low-density non-crystalline InGaZnO4 (mass density 4.75 g/cm³), O atom (bonded to 1 In, 1 Ga and 1 Zn; 3.49 Å from the defect) at interstitial H (charge +1; as a hydroxyl; nearest metals Ga at 2.6 Å, In at 2.8 Å, Ga at 2.9 Å, Zn at 3.0 Å and Zn at 3.4 Å) / HSE06 on r2SCAN geometries (remark: such values missed their lab check; a learned potential made the glass) / quadrupole coupling C_Q of ¹⁷O: 4.97 MHz